r²SCAN+rVV10 gives NaLaSn2Se4 (sodium lanthanum tin selenide) (space group P2/m) a number of 4p electrons per selenium atom in filled states of 4.7 and a centre of gravity of the occupied Se 4p states with respect to the top of the valence band of -2.68 eV.

r²SCAN gives La2(HPO3)3·H2O (space group C2/c) a number of 3p electrons per phosphorus atom in filled states of 1.4, a centre of gravity of the occupied P 3p states with respect to the top of the valence band of -4.84 eV, a number of 2p electrons per oxygen atom in filled states of 4.9 and a centre of gravity of the occupied O 2p states with respect to the top of the valence band of -2.34 eV.

r²SCAN+rVV10 gives C13H15NO3 (space group Cc) a number of 2p electrons per nitrogen atom in filled states of 3.3 and a centre of gravity of the occupied N 2p states with respect to the top of the valence band of -5.85 eV.

r²SCAN+rVV10 gives K3Y2ScS6 (potassium yttrium scandium sulfide) (space group C2/m) a number of 3p electrons per potassium atom in filled states of 6.0, a centre of gravity of the occupied K 3p states with respect to the top of the valence band of -12.85 eV, a number of 4d electrons per yttrium atom in filled states of 1.8, a number of 3d electrons per scandium atom in filled states of 1.5, a number of 3p electrons per sulfur atom in filled states of 5.0 and a centre of gravity of the occupied S 3p states with respect to the top of the valence band of -1.56 eV.

r²SCAN gives intermetallic Sr3LaAl8 (space group R3m) a number of 5d electrons per lanthanum atom in filled states of 2.5, a band center ε_5d − EF of occupied La states of -1.95 eV, a number of 4f electrons per lanthanum atom in filled states of 0.2, a band center ε_4f − EF of occupied La states of -1.24 eV, a number of 3p electrons per aluminum atom in filled states of 2.4 and a band center ε_3p − EF of occupied Al states of -2.55 eV.

r²SCAN predicts that Sc3RhSi3 (scandium rhodium silicide) (space group Pnma) has a number of 3d electrons per scandium atom in filled states of 1.9, a band center ε_3d − EF of occupied Sc states of -2.00 eV, a number of 4d electrons per rhodium atom in filled states of 8.4, a band center ε_4d − EF of occupied Rh states of -3.11 eV, a number of 3p electrons per silicon atom in filled states of 3.1 and a band center ε_3p − EF of occupied Si states of -3.28 eV.

r²SCAN gives Sr2Rh2Zn15 (space group R-3m) a number of 4d electrons per rhodium atom in filled states of 8.8, a band center ε_4d − EF of occupied Rh states of -2.06 eV, a number of 3d electrons per zinc atom in filled states of 10 and a band center ε_3d − EF of occupied Zn states of -7.57 eV.

r²SCAN+rVV10 predicts that C12H16Br2O2 (space group P-1) has a number of 2p electrons per carbon atom in filled states of 2.8, a centre of gravity of the occupied C 2p states with respect to the top of the valence band of -4.52 eV, a number of 1s electrons per hydrogen atom in filled states of 0.7, a centre of gravity of the occupied H 1s states with respect to the top of the valence band of -4.58 eV, a number of 2p electrons per oxygen atom in filled states of 4.5 and a centre of gravity of the occupied O 2p states with respect to the top of the valence band of -3.30 eV.